DFT results

[r²SCAN with half a core hole] amorphous In-Ga-Zn oxide (In:Ga:Zn = 3:2:1), O atom (neighbours Ga at 1.96 Å (which has 5 O), In at 2.02 Å (5 O), In at 2.09 Å (6 O)), defect-free, quenched sample 1, 1 eV broadening, energy scale calibrated to ZnO's measured peak (remark: such values missed their lab check; a learned potential made the glass): photon energy at which the O K-edge absorption cross section first reaches 0.25 Mb = 531.48 eV, O K-edge XAS centroid (528–548 eV) = 538.88 eV, energy of the 1st of 3 peaks in the oxygen K-edge X-ray absorption spectrum = 533.4 eV, E_peak (O K-edge XAS, 2nd of 3 peaks) = 534.9 eV, oxygen K-edge NEXAFS peak position (3rd peak out of 3) = 538.9 eV
[r²SCAN with half a core hole] amorphous In-Zn oxide (In:Zn = 1:2), O atom (neighbours In at 2.07 Å (which has 5 O), In at 2.16 Å (5 O), In at 2.19 Å (6 O)), defect-free, quenched sample 6, 1 eV broadening, energy scale calibrated to ZnO's measured peak (remark: such values missed their lab check; a learned potential made the glass): photon energy at which the O K-edge absorption cross section first reaches 0.25 Mb = 530.76 eV, O K-edge XAS centroid (528–548 eV) = 538.33 eV, energy of the 1st of 2 peaks in the oxygen K-edge X-ray absorption spectrum = 533.0 eV, E_peak (O K-edge XAS, 2nd of 2 peaks) = 538.5 eV
[LAK with a full core hole on r²SCAN geometries] amorphous InGaZnO4 with a low mass density of 4.75 g cm⁻³, O atom (of a hydroxyl; neighbours Ga at 1.89 Å (which has 4 O), In at 2.17 Å (5 O); H at 0.977 Å; 0.98 Å from the defect) at interstitial H (charge +1; as a hydroxyl; nearest metals Ga at 2.5 Å, Ga at 2.7 Å, In at 2.8 Å, Ga at 3.3 Å and Ga at 3.9 Å), broadening = 1 eV, energy calibrated to expt. ZnO peak (remark: such values missed their lab check; a learned potential made the glass; includes a lasting rearrangement of the glass): photon energy at which the O K-edge absorption cross section first reaches 0.25 Mb = 533.31 eV, O K-edge XAS centroid (528–548 eV) = 539.45 eV, energy of the 1st of 3 peaks in the oxygen K-edge X-ray absorption spectrum = 535.9 eV, E_peak (O K-edge XAS, 2nd of 3 peaks) = 539.0 eV, oxygen K-edge NEXAFS peak position (3rd peak out of 3) = 546.6 eV
[r²SCAN with half a core hole] gallium zinc oxide (amorphous, 1 Ga per 1 Zn), O atom (neighbours Ga at 1.80 Å (which has 4 O), Zn at 1.94 Å (5 O), Zn at 1.96 Å (4 O)), defect-free quenched configuration #2, spectral broadening 1 eV, measured ZnO peak used as the energy calibration standard (remark: such values missed their lab check; a learned potential made the glass): photon energy at which the O K-edge absorption cross section first reaches 0.25 Mb = 532.04 eV, O K-edge XAS centroid (528–548 eV) = 539.12 eV, energy of the 1st of 3 peaks in the oxygen K-edge X-ray absorption spectrum = 536.0 eV, E_peak (O K-edge XAS, 2nd of 3 peaks) = 539.5 eV, oxygen K-edge NEXAFS peak position (3rd peak out of 3) = 542.2 eV
[r²SCAN with a full core hole] gallium zinc oxide (amorphous, 2 Ga per 1 Zn), O atom (neighbours Ga at 1.82 Å (which has 4 O), Ga at 1.83 Å (4 O), Zn at 2.01 Å (5 O)), defect-free quenched configuration #7, spectral broadening 1 eV, measured ZnO peak used as the energy calibration standard (remark: such values missed their lab check; a learned potential made the glass): photon energy at which the O K-edge absorption cross section first reaches 0.25 Mb = 532.30 eV, O K-edge XAS centroid (528–548 eV) = 538.79 eV, energy of the 1st of 4 peaks in the oxygen K-edge X-ray absorption spectrum = 534.6 eV, E_peak (O K-edge XAS, 2nd of 4 peaks) = 536.9 eV, oxygen K-edge NEXAFS peak position (3rd peak out of 4) = 539.0 eV, energy of the 4th of 4 peaks in the oxygen K-edge X-ray absorption spectrum = 544.8 eV
[r²SCAN with half a core hole] amorphous indium gallium zinc oxide with an atomic ratio of In:Ga:Zn = 1:3:2, O atom (neighbours Ga at 1.86 Å (which has 4 O), Zn at 1.94 Å (4 O), In at 2.14 Å (5 O)), defect-free quenched configuration #5, spectral broadening 1 eV, measured ZnO peak used as the energy calibration standard (remark: such values missed their lab check; a learned potential made the glass): photon energy at which the O K-edge absorption cross section first reaches 0.25 Mb = 531.93 eV, O K-edge XAS centroid (528–548 eV) = 538.73 eV, energy of the 1st of 3 peaks in the oxygen K-edge X-ray absorption spectrum = 535.3 eV, E_peak (O K-edge XAS, 2nd of 3 peaks) = 537.8 eV, oxygen K-edge NEXAFS peak position (3rd peak out of 3) = 543.6 eV
[LAK with a full core hole on r²SCAN geometries] amorphous indium gallium zinc oxide with an atomic ratio of In:Ga:Zn = 2:1:1, O atom (neighbours In at 2.01 Å (which has 5 O), In at 2.12 Å (4 O), In at 2.15 Å (6 O); 3.02 Å from the defect) at an O vacancy (charge 0; the missing O was bonded to 3 In and 1 Ga; nearest metals In at 1.8 Å, Ga at 1.9 Å, In at 2.6 Å, In at 3.4 Å and In at 3.6 Å), broadening = 1 eV, energy calibrated to expt. ZnO peak (remark: such values missed their lab check; a learned potential made the glass): photon energy at which the O K-edge absorption cross section first reaches 0.25 Mb = 530.99 eV, O K-edge XAS centroid (528–548 eV) = 537.93 eV, energy of the 1st of 2 peaks in the oxygen K-edge X-ray absorption spectrum = 532.8 eV, E_peak (O K-edge XAS, 2nd of 2 peaks) = 538.5 eV
[r²SCAN with a full core hole] amorphous indium gallium zinc oxide with an atomic ratio of In:Ga:Zn = 3:1:1, O atom (neighbours Ga at 1.89 Å (which has 4 O), Zn at 2.03 Å (4 O), In at 2.23 Å (5 O), In at 2.39 Å (6 O)), defect-free quenched configuration #5, spectral broadening 1 eV, measured ZnO peak used as the energy calibration standard (remark: such values missed their lab check; a learned potential made the glass): photon energy at which the O K-edge absorption cross section first reaches 0.25 Mb = 531.71 eV, O K-edge XAS centroid (528–548 eV) = 538.40 eV, energy of the 1st of 3 peaks in the oxygen K-edge X-ray absorption spectrum = 533.0 eV, E_peak (O K-edge XAS, 2nd of 3 peaks) = 534.1 eV, oxygen K-edge NEXAFS peak position (3rd peak out of 3) = 537.9 eV
[r²SCAN with half a core hole] gallium zinc oxide (amorphous, 1 Ga per 2 Zn), O atom (neighbours Ga at 1.80 Å (which has 4 O), Zn at 2.02 Å (4 O), Zn at 2.02 Å (5 O)), defect-free quenched configuration #2, spectral broadening 1 eV, measured ZnO peak used as the energy calibration standard (remark: such values missed their lab check; a learned potential made the glass): photon energy at which the O K-edge absorption cross section first reaches 0.25 Mb = 532.12 eV, O K-edge XAS centroid (528–548 eV) = 538.68 eV, energy of the 1st of 3 peaks in the oxygen K-edge X-ray absorption spectrum = 534.2 eV, E_peak (O K-edge XAS, 2nd of 3 peaks) = 537.2 eV, oxygen K-edge NEXAFS peak position (3rd peak out of 3) = 544.3 eV
[r²SCAN with half a core hole] indium gallium oxide (amorphous, 2 In per 1 Ga), mean spectrum of 8 random O atoms, defect-free quenched configuration #8, spectral broadening 1 eV, measured ZnO peak used as the energy calibration standard (remark: such values missed their lab check; a learned potential made the glass): photon energy at which the O K-edge absorption cross section first reaches 0.25 Mb = 531.99 eV, O K-edge XAS centroid (528–548 eV) = 538.68 eV, energy of the 1st of 2 peaks in the oxygen K-edge X-ray absorption spectrum = 536.2 eV, E_peak (O K-edge XAS, 2nd of 2 peaks) = 538.6 eV
[LAK with a full core hole on r²SCAN geometries] indium zinc oxide (amorphous, 1 In per 5 Zn), O atom (neighbours Zn at 1.92 Å (which has 4 O), Zn at 1.94 Å (4 O), Zn at 1.96 Å (4 O), Zn at 2.02 Å (4 O)), defect-free quenched configuration #2, spectral broadening 1 eV, measured ZnO peak used as the energy calibration standard (remark: such values missed their lab check; a learned potential made the glass): photon energy at which the O K-edge absorption cross section first reaches 0.25 Mb = 532.14 eV, O K-edge XAS centroid (528–548 eV) = 538.47 eV, energy of the 1st of 2 peaks in the oxygen K-edge X-ray absorption spectrum = 534.5 eV, E_peak (O K-edge XAS, 2nd of 2 peaks) = 537.0 eV
[r²SCAN with a full core hole] amorphous indium gallium zinc oxide with an atomic ratio of In:Ga:Zn = 1:1:2, O atom (of a hydroxyl; neighbours Zn at 2.10 Å (which has 4 O), In at 2.18 Å (6 O), In at 2.35 Å (5 O); H at 0.996 Å; 1.0 Å from the defect) at interstitial H (charge +1; as a hydroxyl; nearest metals Zn at 2.2 Å, Zn at 2.5 Å, In at 2.6 Å, In at 2.8 Å and In at 2.8 Å), broadening = 1 eV, energy calibrated to expt. ZnO peak (remark: such values missed their lab check; a learned potential made the glass): photon energy at which the O K-edge absorption cross section first reaches 0.25 Mb = 533.34 eV, O K-edge XAS centroid (528–548 eV) = 539.10 eV, energy of the 1st of 3 peaks in the oxygen K-edge X-ray absorption spectrum = 536.7 eV, E_peak (O K-edge XAS, 2nd of 3 peaks) = 538.4 eV, oxygen K-edge NEXAFS peak position (3rd peak out of 3) = 546.1 eV
[r²SCAN with a full core hole] gallium zinc oxide (amorphous, 5 Ga per 1 Zn), O atom (neighbours Ga at 1.82 Å (which has 4 O), Ga at 1.91 Å (4 O), Ga at 2.06 Å (6 O); 2.67 Å from the defect) at an O vacancy (charge 0; the missing O was bonded to 3 Ga; nearest metals Ga at 1.6 Å, Ga at 1.6 Å, Ga at 2.3 Å, Ga at 3.3 Å and Ga at 3.7 Å), broadening = 1 eV, energy calibrated to expt. ZnO peak (remark: such values missed their lab check; a learned potential made the glass): photon energy at which the O K-edge absorption cross section first reaches 0.25 Mb = 532.35 eV, O K-edge XAS centroid (528–548 eV) = 538.61 eV, energy of the 1st of 2 peaks in the oxygen K-edge X-ray absorption spectrum = 536.1 eV, E_peak (O K-edge XAS, 2nd of 2 peaks) = 541.5 eV
[LAK with a full core hole on r²SCAN geometries] amorphous indium gallium zinc oxide with an atomic ratio of In:Ga:Zn = 2:3:1, O atom (neighbours Ga at 1.84 Å (which has 4 O), In at 2.20 Å (6 O), In at 2.21 Å (5 O)), defect-free quenched configuration #6, spectral broadening 1 eV, measured ZnO peak used as the energy calibration standard (remark: such values missed their lab check; a learned potential made the glass): photon energy at which the O K-edge absorption cross section first reaches 0.25 Mb = 531.65 eV, O K-edge XAS centroid (528–548 eV) = 538.12 eV, energy of the 1st of 5 peaks in the oxygen K-edge X-ray absorption spectrum = 533.3 eV, E_peak (O K-edge XAS, 2nd of 5 peaks) = 536.6 eV, oxygen K-edge NEXAFS peak position (3rd peak out of 5) = 539.9 eV, energy of the 4th of 5 peaks in the oxygen K-edge X-ray absorption spectrum = 542.8 eV
[r²SCAN with half a core hole] amorphous indium gallium zinc oxide with an atomic ratio of In:Ga:Zn = 2:2:1, O atom (of a hydroxyl; neighbours Ga at 1.93 Å (which has 4 O), Zn at 2.05 Å (4 O), In at 2.24 Å (6 O); H at 0.980 Å; 0.98 Å from the defect) at interstitial H (charge +1; as a hydroxyl; nearest metals Ga at 2.4 Å, Zn at 2.6 Å, In at 2.7 Å, Ga at 2.8 Å and In at 2.9 Å), broadening = 1 eV, energy calibrated to expt. ZnO peak (remark: such values missed their lab check; a learned potential made the glass): photon energy at which the O K-edge absorption cross section first reaches 0.25 Mb = 534.51 eV, O K-edge XAS centroid (528–548 eV) = 540.28 eV, position of the only O K-edge absorption peak = 539.4 eV
[LAK with a full core hole on r²SCAN geometries] indium gallium oxide (amorphous, 3 In per 1 Ga), O atom (neighbours Ga at 1.88 Å (which has 4 O), Ga at 2.15 Å (6 O), In at 2.18 Å (6 O), In at 2.38 Å (6 O)), defect-free quenched configuration #5, spectral broadening 1 eV, measured ZnO peak used as the energy calibration standard (remark: such values missed their lab check; a learned potential made the glass): photon energy at which the O K-edge absorption cross section first reaches 0.25 Mb = 532.06 eV, O K-edge XAS centroid (528–548 eV) = 538.28 eV, energy of the 1st of 3 peaks in the oxygen K-edge X-ray absorption spectrum = 534.7 eV, E_peak (O K-edge XAS, 2nd of 3 peaks) = 538.5 eV, oxygen K-edge NEXAFS peak position (3rd peak out of 3) = 541.1 eV
[LAK with a full core hole on r²SCAN geometries] amorphous indium gallium zinc oxide with an atomic ratio of In:Ga:Zn = 5:1:6, O atom (neighbours Ga at 1.83 Å (which has 4 O), Zn at 1.98 Å (5 O), In at 2.14 Å (6 O), Zn at 2.35 Å (5 O)), defect-free quenched configuration #5, spectral broadening 1 eV, measured ZnO peak used as the energy calibration standard (remark: such values missed their lab check; a learned potential made the glass): photon energy at which the O K-edge absorption cross section first reaches 0.25 Mb = 532.14 eV, O K-edge XAS centroid (528–548 eV) = 538.46 eV, energy of the 1st of 2 peaks in the oxygen K-edge X-ray absorption spectrum = 535.2 eV, E_peak (O K-edge XAS, 2nd of 2 peaks) = 537.8 eV
[LAK with a full core hole on r²SCAN geometries] indium gallium oxide (amorphous, 1 In per 5 Ga), O atom (neighbours Ga at 1.83 Å (which has 4 O), Ga at 1.86 Å (4 O), In at 2.27 Å (5 O); 3.31 Å from the defect) at an O vacancy (charge 0; the missing O was bonded to 3 Ga; nearest metals Ga at 1.7 Å, Ga at 2.2 Å, Ga at 2.2 Å, Ga at 3.4 Å and Ga at 3.5 Å), broadening = 1 eV, energy calibrated to expt. ZnO peak (remark: such values missed their lab check; a learned potential made the glass; includes a lasting rearrangement of the glass): photon energy at which the O K-edge absorption cross section first reaches 0.25 Mb = 532.37 eV, O K-edge XAS centroid (528–548 eV) = 538.57 eV, energy of the 1st of 3 peaks in the oxygen K-edge X-ray absorption spectrum = 534.1 eV, E_peak (O K-edge XAS, 2nd of 3 peaks) = 540.0 eV, oxygen K-edge NEXAFS peak position (3rd peak out of 3) = 544.8 eV
[LAK with a full core hole on r²SCAN geometries] amorphous In-Ga oxide (In:Ga = 1:1), O atom (neighbours Ga at 1.88 Å (which has 4 O), Ga at 1.98 Å (5 O), In at 2.20 Å (5 O), In at 2.61 Å (5 O); 2.25 Å from the defect) at an O vacancy (charge 0; the missing O was bonded to 3 In and 1 Ga; nearest metals In at 1.7 Å, In at 2.0 Å, In at 2.4 Å, Ga at 2.4 Å and Ga at 3.4 Å), 1 eV broadening, energy scale calibrated to ZnO's measured peak (remark: such values missed their lab check; a learned potential made the glass): photon energy at which the O K-edge absorption cross section first reaches 0.25 Mb = 531.46 eV, O K-edge XAS centroid (528–548 eV) = 538.31 eV, energy of the 1st of 3 peaks in the oxygen K-edge X-ray absorption spectrum = 535.0 eV, E_peak (O K-edge XAS, 2nd of 3 peaks) = 538.3 eV, oxygen K-edge NEXAFS peak position (3rd peak out of 3) = 544.1 eV
[LAK with a full core hole on r²SCAN geometries] amorphous In-Ga-Zn oxide (In:Ga:Zn = 3:1:2), O atom (neighbours Ga at 1.89 Å (which has 5 O), In at 2.14 Å (6 O), In at 2.21 Å (6 O), In at 2.37 Å (5 O)), defect-free, quenched sample 7, 1 eV broadening, energy scale calibrated to ZnO's measured peak (remark: such values missed their lab check; a learned potential made the glass): photon energy at which the O K-edge absorption cross section first reaches 0.25 Mb = 531.87 eV, O K-edge XAS centroid (528–548 eV) = 538.59 eV, energy of the 1st of 2 peaks in the oxygen K-edge X-ray absorption spectrum = 533.8 eV, E_peak (O K-edge XAS, 2nd of 2 peaks) = 538.8 eV
[LAK with a full core hole on r²SCAN geometries] amorphous indium gallium zinc oxide with an atomic ratio of In:Ga:Zn = 1:4:1, O atom (neighbours Ga at 1.83 Å (which has 4 O), Ga at 1.83 Å (4 O), Zn at 1.90 Å (4 O)), defect-free quenched configuration #1, spectral broadening 1 eV, measured ZnO peak used as the energy calibration standard (remark: such values missed their lab check; a learned potential made the glass): photon energy at which the O K-edge absorption cross section first reaches 0.25 Mb = 533.23 eV, O K-edge XAS centroid (528–548 eV) = 538.67 eV, energy of the 1st of 3 peaks in the oxygen K-edge X-ray absorption spectrum = 535.3 eV, E_peak (O K-edge XAS, 2nd of 3 peaks) = 537.7 eV, oxygen K-edge NEXAFS peak position (3rd peak out of 3) = 545.6 eV
[LAK with a full core hole on r²SCAN geometries] amorphous In-Zn oxide (In:Zn = 1:3), O atom (neighbours Zn at 2.00 Å (which has 4 O), Zn at 2.00 Å (4 O), Zn at 2.09 Å (4 O), In at 2.16 Å (5 O); 3.21 Å from the defect) at an O vacancy (charge 0; the missing O was bonded to 2 In and 2 Zn; nearest metals In at 1.5 Å, In at 2.0 Å, Zn at 2.5 Å, Zn at 2.9 Å and Zn at 3.0 Å), 1 eV broadening, energy scale calibrated to ZnO's measured peak (remark: such values missed their lab check; a learned potential made the glass; includes a lasting rearrangement of the glass): photon energy at which the O K-edge absorption cross section first reaches 0.25 Mb = 531.99 eV, O K-edge XAS centroid (528–548 eV) = 538.23 eV, energy of the 1st of 2 peaks in the oxygen K-edge X-ray absorption spectrum = 533.4 eV, E_peak (O K-edge XAS, 2nd of 2 peaks) = 545.1 eV